* CdHgSSe (Pm, no. 6): evGW0@r2SCAN (remark: doubtful: the k-mesh, or the interpolation on it, may be too coarse) calculated width of the largest electronic gap close to EF 0.423 eV, calculated energy gap between occupied and unoccupied states 0.423 eV
* Cr4InAlC2 (P-6m2, no. 187): DFT (PBEsol) density of electronic states g(E) within roughly 0.4 eV on either side of the Fermi level 0.927 states/eV per atom
* Mn3Ga2Al (100) (Cmmm, no. 65), 5.7 Å thin film: HSE06 hybrid DFT calculated band-gap energy 0.00 eV
* CaHOF (100) (Pmn2_1, no. 31), 7.0 Å thin film: r2SCAN meta-GGA ionization potential 6.31 eV
* MgZn5Se2Te4 (P3m1), neutral Se interstitial, 36-atom cell, from the pure elements: PET-OMat-S (machine-learned potential) formation enthalpy 1.09 eV
* V2IrRh5 (Amm2): rVV10 (remark: doubtful: it includes the strain energy of another functional's geometry) E_form -0.37 eV atom⁻¹
* SrY2Ni4Ga2 (C2/m, no. 12), neutral Ni vacancy (9-fold site), 27-site supercell: HSE06 hybrid DFT density of electronic states g(E) within roughly 0.4 eV on either side of the Fermi level 0.499 states/eV per atom
* Cs2IrFCl5 (100) (I4mm, no. 107), 7.1 Å thin film: HSE06 hybrid DFT calculated band-gap energy 1.61 eV
* Ba2In2Bi2P (010) (C2/m, no. 12), 8.6 Å thin film: HSE06 hybrid DFT calculated band-gap energy 0.00 eV
* Ni2Ga2Al (11-20) (P-3m1, no. 164), 8.0 Å thin film: HSE06 hybrid DFT workfunction 4.78 eV
* TiCoAl (Cmcm): HSE06 hybrid DFT (remark: doubtful: it includes the strain energy of another functional's geometry) E_form -0.36 eV atom⁻¹
* Ti3Nb2 (001) (I4/mmm, no. 139), 21.8 Å thin film: r2SCAN+D3(BJ) surface energy per unit area 2.16 J/m2